BiIrZr (F-43m, no. 216) by DFT-r2SCAN -> modulus of rigidity 63 GPa, elastic modulus (E) 165 GPa
Sc4MgON4 (I4/m, no. 87) by DFT-r2SCAN -> modulus of rigidity 152 GPa, elastic modulus (E) 364 GPa
MoLiO2 (R-3m, no. 166) by r²SCAN+U -> modulus of rigidity 37 GPa, elastic modulus (E) 98 GPa
cobalt ditelluride (CoTe2) (P-3m1, no. 164) by DFT-r2SCAN -> modulus of rigidity 21 GPa, elastic modulus (E) 53 GPa
Sc2Ir5AlB2 (Pmmm) by DFT-r2SCAN -> modulus of rigidity 77 GPa, elastic modulus (E) 208 GPa
In2CuCo3Ti2 (Pn-3m, no. 224) by DFT-r2SCAN -> modulus of rigidity 75 GPa, elastic modulus (E) 192 GPa
NiRuCl6 (P-31c) by r²SCAN+U+rVV10 -> modulus of rigidity 14 GPa, elastic modulus (E) 35 GPa
magnesium metasilicate (MgSiO3) (P21, no. 4) by DFT-r2SCAN -> modulus of rigidity 35 GPa, elastic modulus (E) 88 GPa; vs observed: MgSiO3 (perovskite, Pnma): shear modulus = 184.2 GPa (298 K, Voigt-Reuss-Hill average); MgSiO3 (phase not stated): Young's modulus = 90 GPa (ceramic)